Computed values

Task: estimate the ωB97X-D3(BJ) result for gaseous SiCl3(hmds)⁻ (doublet, anion of: (bis(trimethylsilyl)amino)trichlorosilane).
Answer: Hirshfeld charge at the Si center 0.24 e, least positive Hirshfeld partial charge among the chlorine atoms -0.31 e, highest Hirshfeld charge on any Cl atom -0.17 e, summed Hirshfeld atomic charges of the bis(trimethylsilyl)amido ligand -0.45 e, Hirshfeld spin population on the central Si atom 0.51 and lowest Hirshfeld spin population on a single Cl atom 0.05